DFT results

C on O's site next to interstitial Cu in alpha-quartz SiO2 [P3221] (charge +1, spin 1, about C1 symmetry, nucleus: Cu with 1 C at 1.90 Å and 3 O at 2.05 to 2.11 Å, part of the defect, 1.9 Å from the atom with the most spin) was studied in HSE06 (remark: transition-metal guests' couplings missed their lab check; the ground state is unsure; the orbital term is left out, and may be large), where its b(⁶³Cu) in A∥ = a + 2b equals 90.5 MHz.